We ran PET-MAD-S 1.6 (machine-learned potential) on CuSn₄ (Ccce) (biaxial ε_∥ = -3%, (010) plane) (remark: doubtful) and found that its elastic strain energy is 17.23 meV atom⁻¹ and its average of the two in-plane principal stresses (tension taken as positive) is -3.844 GPa. When WMoS₂Te₂ (P6̄m2) (biaxial ε_∥ = +1.5%, (0001) plane) is calculated with PET-OMat-S+D3(BJ) (machine-learned potential), the elastic strain energy is 5.934 meV atom⁻¹ and the average of the two in-plane principal stresses (tension taken as positive) is 3.013 GPa. We ran r2SCAN meta-GGA on ScAl₃O₆ (R3) (uniaxial strain ∥ [0001]: +2.4%) and found that its elastic strain energy is 5.672 meV atom⁻¹ and its axial stress under uniaxial loading (tensile positive) is 8.130 GPa. When Mg3Al2N4 (C2/c) (+3% uniaxial strain along [001], other dimensions held) is calculated with PBE+D3(BJ), the elastic strain energy is 5.678 meV atom⁻¹ and the axial stress under uniaxial loading (tensile positive) is 5.785 GPa. When In₂PAs (R3m) ((0001)-plane biaxial strain: +2.4%, cell clamped out of plane) is calculated with PET-OMAD-S (machine-learned potential), the elastic strain energy is 13.02 meV atom⁻¹ and the average of the two in-plane principal stresses (tension taken as positive) is 3.067 GPa. When Sr2CaF6 (Immm) (+2.4% biaxial strain in the (001) plane) is calculated with GGA-PBEsol, the elastic strain energy is 6.746 meV atom⁻¹ and the average of the two in-plane principal stresses (tension taken as positive) is 2.909 GPa. When manganese titanate (R3c) (biaxial ε_∥ = -1.5%, (0001) plane) is calculated with MACE-MPA-0 (machine-learned potential), the elastic strain energy is 5.361 meV atom⁻¹ and the average of the two in-plane principal stresses (tension taken as positive) is -5.004 GPa. We ran SevenNet-l3i5 (machine-learned potential) on thorium titanate (C2/m) (uniaxial strain ∥ [001]: +3%) and found that its elastic strain energy is 7.227 meV atom⁻¹ and its axial stress under uniaxial loading (tensile positive) is 5.684 GPa. We ran PET-OMAD-S (machine-learned potential) on Y₂ScInN₄ (Cm) (uniaxial strain ∥ [100]: -2.25%) and found that its elastic strain energy is 5.878 meV atom⁻¹ and its axial stress under uniaxial loading (tensile positive) is -6.394 GPa. We ran Stillinger-Weber (force field) on HgZnTe₂ (P4̄m2) (biaxial ε_∥ = +3%, (110) plane) and found that its elastic strain energy is 9.515 meV atom⁻¹ and its average of the two in-plane principal stresses (tension taken as positive) is 1.650 GPa. When B20 cobalt monosilicide (+3% shear deformation between [001] and [110]) is calculated with GGA-PBE, the elastic strain energy is 3.671 meV atom⁻¹ and the shear stress τ is 3.617 GPa. When AlPS2Te2 (C2) (+1.5% biaxial strain in the (001) plane) is calculated with PBE+D3(BJ), the elastic strain energy is 0.462 meV atom⁻¹ and the average of the two in-plane principal stresses (tension taken as positive) is 0.183 GPa. We ran MACE-MPA-0 (machine-learned potential) on ThReB₄ (Cmmm) ((001)-plane biaxial strain: +2%, cell clamped out of plane) and found that its elastic strain energy is 17.08 meV atom⁻¹ and its average of the two in-plane principal stresses (tension taken as positive) is 11.67 GPa. We ran MACE-MPA-0 (machine-learned potential) on Ge₃Si₂C₃ (Pm) (biaxial ε_∥ = +1.6%, (100) plane) and found that its elastic strain energy is 3.440 meV atom⁻¹ and its average of the two in-plane principal stresses (tension taken as positive) is 2.436 GPa. When NiAu2O4 (I41/a) (+1% biaxial strain in the (001) plane) is calculated with GGA-PBE, the elastic strain energy is 1.827 meV atom⁻¹ and the average of the two in-plane principal stresses (tension taken as positive) is 2.458 GPa. We ran DFT-LDA on InGa₂As₂Sb (Imm2) (biaxial ε_∥ = -2%, (001) plane) and found that its elastic strain energy is 6.333 meV atom⁻¹ and its average of the two in-plane principal stresses (tension taken as positive) is -2.024 GPa. When WMoO₆ (P4/n) (biaxial ε_∥ = -1.2%, (001) plane) is calculated with PET-MAD-S 1.6 (machine-learned potential), the elastic strain energy is 2.358 meV atom⁻¹ and the average of the two in-plane principal stresses (tension taken as positive) is -2.383 GPa. We ran PBE+D3(BJ) on zinc blende boron phosphide (F4̄3m) (uniaxial strain ∥ [111]: -0.5%) and found that its elastic strain energy is 0.402 meV atom⁻¹ and its axial stress under uniaxial loading (tensile positive) is -2.143 GPa. When Sn6SiO8 (P63mc) (-2.4% biaxial strain in the (0001) plane, other dimensions held) is calculated with GGA-PBEsol, the elastic strain energy is 7.581 meV atom⁻¹ and the average of the two in-plane principal stresses (tension taken as positive) is -2.675 GPa. When wurtzite ZnO (P63mc) (+1.5% uniaxial strain along [0001]) is calculated with rigid-ion Morse (force field), the elastic strain energy is 0.830 meV atom⁻¹ and the axial stress under uniaxial loading (tensile positive) is 1.593 GPa. When PtPdGeSi (Pmc2₁) (+1.6% uniaxial deformation along [001], cell otherwise fixed) is calculated with MACE-MPA-0 (machine-learned potential), the elastic strain energy is 2.690 meV atom⁻¹ and the axial stress under uniaxial loading (tensile positive) is 3.322 GPa. When Cd₂Zn₂S₃Se (P3m1) (biaxial ε_∥ = +1.5%, (0001) plane) is calculated with Stillinger-Weber (force field), the elastic strain energy is 4.637 meV atom⁻¹ and the average of the two in-plane principal stresses (tension taken as positive) is 2.120 GPa. When Li₂Fe₃TeO₈ (P6₃mc) (biaxial ε_∥ = +3%, (0001) plane) is calculated with MACE-MPA-0 (machine-learned potential), the elastic strain energy is 12.69 meV atom⁻¹ and the average of the two in-plane principal stresses (tension taken as positive) is 5.878 GPa. When RuNiGeSi (P2₁) (uniaxial strain ∥ [010]: +1%) is calculated with GGA-PBEsol, the elastic strain energy is 0.731 meV atom⁻¹ and the axial stress under uniaxial loading (tensile positive) is 1.892 GPa.